Calculated properties

Task: estimate the DFT-PBEsol result for Cu2CdSiTe4 [I-42m, No. 121] (under 4 GPa pressure).
Answer: lattice constant a 5.979 Å, length of lattice vector c 11.52 Å, mass density 6.277 g cm⁻³ and mean nearest-neighbor separation 2.527 Å
When Cu2CdSiTe4 (stannite, I-42m) at ambient pressure is measured, the density is 5.86 g/cm³ (300 K, X-ray). When Cu2CdSiTe4 (tetragonal, I-42m) at ambient pressure is measured, a = 6.073 Å.

Task: estimate the PBE+U result for the copper nickel oxide Cu2Ni2O3 [Fddd, No. 70].
Answer: average volume per atom 12.7 Å^3/atom